{"formula": "(110) RbLiF2 surface", "sg": "No. 15", "case": "terminated by Li over F, from the bulk band edges", "xc": "r²SCAN", "conduction band minimum below the vacuum level [eV]": -0.1}
{"formula": "(010) SrNi(CN)4·5H2O surface", "sg": "No. 12", "case": "terminated by 2 H over 2 H and 2 N, from the bulk band edges", "xc": "HSE", "conduction band minimum below the vacuum level [eV]": 3.8}
{"formula": "AgCdInS3", "sg": "Cm", "case": "Sn on In's site", "xc": "r²SCAN+rVV10 with HSE06 band edges", "remark": "further charges may be stable", "unpaired-spin count for q = +1": 0.00, "unpaired-spin count for q = 0": 1}
{"formula": "(11-1) SrGeS3 surface", "sg": "No. 12", "case": "terminated by S over S and GeS, from the bulk band edges", "xc": "HSE", "conduction band minimum below the vacuum level [eV]": 3.5}
{"formula": "GaAl2Sb3", "sg": "No. 9", "case": "O incorporated on the Sb sublattice, Wyckoff site 4a, x = 0.12, y = 0.25, z = 0.88", "xc": "r²SCAN+rVV10 with HSE06 band edges", "remark": "further charges may be stable", "transition level ε(1+/1−) measured from the VBM [eV]": 0.51, "transition level ε(1+/1−) measured down from the CBM [eV]": 1.08, "transition level ε(1−/3−) measured from the VBM [eV]": 1.30, "transition level ε(1−/3−) measured down from the CBM [eV]": 0.29}
{"formula": "LiAsF6", "sg": "No. 148", "case": "O incorporated on the F sublattice", "xc": "r²SCAN with HSE06 band edges", "unpaired-spin count for q = +1": 2, "unpaired-spin count for q = 0": 1, "unpaired-spin count for q = -1": 0.00}
{"formula": "Nb3ReSe8", "sg": "No. 8", "xc": "r²SCAN+rVV10", "magnetic moment per atom [μB/atom]": 0.0}
{"formula": "(10-10) Mg2MoB6 surface", "sg": "No. 191", "case": "terminated by MgB2 over MoB2", "xc": "r²SCAN", "site-projected magnetic moment of the outermost Mo atoms [μB]": 0.02}
{"formula": "(001) Sr3Ta2O8 surface", "sg": "No. 15", "case": "terminated by a half-occupied layer of Sr over O, from the bulk band edges", "xc": "r²SCAN", "ionization energy [eV]": 5.5}
{"formula": "(010) orthorhombic perovskite SrOsO3 surface", "case": "terminated by a half-occupied layer of Os over O", "xc": "r²SCAN", "surface energy γ [J m⁻²]": 1.3}
{"formula": "bixbyite In2O3", "sg": "No. 206", "case": "interstitial F diffusion, charge state -1", "xc": "r²SCAN", "ΔE_m for 3D migration [eV]": 1.77}
{"formula": "β-Si3N4", "case": "defect pair of Hf incorporated on the Si sublattice and Hf incorporated on the Si sublattice", "xc": "r²SCAN", "E_rel (lowest found at r = 3.89 Å, q = 0, zero at the nearest pair) [eV]": -0.29}
{"formula": "Ca5Al2P6", "sg": "No. 55", "xc": "r²SCAN with HSE06 band edges", "p-type pinning energy E_pin(p) − E_VBM [eV]": -0.48, "E_C − E_F at the n-type dopability limit [eV]": -0.21}
{"formula": "Ti5Ga4", "sg": "P63/mcm", "case": "(10-11) surface, ending in Ti over Ga and Ti", "xc": "r²SCAN", "vacuum work function [eV]": 4.0}
{"formula": "GaSb1−xPx (x = 0.889)", "sg": "No. 216", "case": "random-alloy phase", "xc": "r²SCAN+rVV10", "formation energy [eV atom⁻¹]": -0.5}
{"formula": "InGa3N4", "sg": "No. 215", "case": "Si incorporated on the Ga sublattice, atomic chemical potentials pinned by the products of host decomposition", "xc": "r²SCAN with HSE06 band edges", "remark": "further charges may be stable", "ΔE_f(q = +1) with the Fermi energy at the VBM [eV]": -1.60, "ΔE_f(q = 0) with the Fermi energy at the VBM [eV]": 0.52}